{"formula": "orthorhombic tridymite (silicon(IV) oxide)", "sg": "C222_1", "case": "(110) slab, 13.2-Å-thick slab", "xc": "HSE06@PBE", "electron affinity [eV]": 4.41, "experiment": "SiO2 (phase not stated): electron affinity 0.9 eV"}
{"formula": "tetragonal ZrHfCN", "sg": "P4/mmm", "xc": "DFT (PBE)", "volume [Å³ per atom]": 12.3}